Simulation summary

ScSbO₂ (#166) (element: Sb) was studied in r2SCAN, where its range of ¹²¹Sb isomer shifts across sites equals 0.00 mm/s and its ¹²¹Sb Mössbauer quadrupole coupling equals 20.53 mm/s.